Computed values

compound  system  functional  remark  result
CH3CH2OH adsorbed on Ru(0001) precovered with 0.6 cymene per nm²  1.59 nm² cell, cymene: p-cymene  RPBE//rev-vdW-DF2  the same calculation in rev-vdW-DF2 missed its lab check on clean surfaces  adsorption energy, with more negative values meaning stronger binding 0.08 eV
RuCl4 adsorbed on Ru/Si-terminated CsCl-type RuSi(110) precovered with 4.1 N(CH3)2 per nm²  slab cell with a surface area of 0.97 nm²  r²SCAN+rVV10//rev-vdW-DF2  the same calculation in rev-vdW-DF2 missed its lab check on clean surfaces; the surface itself rearranges; the layer rearranges into a higher form than its reference, and a lower one may exist; an adsorbed state may be short-lived; may be bound too weakly, as this method favours another spin  adsorption energy, with more negative values meaning stronger binding -1.81 eV; ΔE$_{ads}$ relative to the clean surface (positive = weaker adsorption) 2.79 eV
Mo(CH2CHCH2)Cp(CO)2 adsorbed on Mo(321) precovered with 1.8 CH2CHCH2 per nm²  slab cell with a surface area of 1.67 nm²  optB88-vdW//rev-vdW-DF2  the same calculation in rev-vdW-DF2 missed its lab check on clean surfaces; the layer rearranges into a higher form than its reference, and a lower one may exist; an adsorbate's ring lies on the surface, and has nearly left its metal; the search may have missed a lower arrangement of the layer  adsorption energy, with more negative values meaning stronger binding -4.67 eV
AlH3(N(CH3)3) adsorbed on Al-terminated Al3Ti(110) precovered with 6.4 I per nm²  slab cell with a surface area of 1.4 nm²  r²SCAN+rVV10//rev-vdW-DF2  the same calculation in rev-vdW-DF2 missed its lab check on clean surfaces; an adsorbed state may be short-lived; the layer has a lower arrangement that the search missed  adsorption energy, with more negative values meaning stronger binding -1.35 eV
RuCp2 adsorbed on Al-terminated RuAl(100) precovered with 6.2 CH3 per nm²  1.61 nm² cell  RPBE//rev-vdW-DF2  the same calculation in rev-vdW-DF2 missed its lab check on clean surfaces  adsorption energy, with more negative values meaning stronger binding 1.02 eV; ΔE$_{ads}$ relative to the clean surface (positive = weaker adsorption) 0.86 eV
SiMe3(NMe2) adsorbed on bare monoclinic ZrO2(001)  coverage 0.93 × 10¹⁴ cm⁻², molecular state  ωB97M-V//r²SCAN+rVV10  not checked against measurements; the surface is metastable, as it has a lower form; a bond of the surface opens  E$_{ad}$ (negative values indicate attraction to the surface) -1.91 eV
MoO$_{2}$Br$_{2}$–MoSi$_{2}$(110) adsorption system (tetragonal substrate, molybdenum/silicon surface termination)  -  optB88-vdW//rev-vdW-DF2  the same calculation in rev-vdW-DF2 missed its lab check  adsorption energy, with more negative values meaning stronger binding -3.98 eV; formation energy taking Mo(s), HBr(g), H$_{2}$O(g) and H$_{2}$(g) as the reference states -4.95 eV
perfluorobutadiene adsorbate on clean Al(111)  coverage 0.91 × 10¹⁴ cm⁻², molecular state  rev-vdW-DF2  the same calculation in r2SCAN+rVV10 missed its lab check; at best metastable, as a reacted form is lower in r2SCAN+rVV10  E$_{ad}$ (negative values indicate attraction to the surface) -1.15 eV